Within r²SCAN, TaYbLi2F8 (I-4) is found to have a magnetic moment at the Yb site of -0.20 μB and a magnetic moment at the Ta site of 0.58 μB.
Within r²SCAN, Bi2EuS4 (Pnma) is found to have a magnetic moment at the Eu site of 6.81 μB.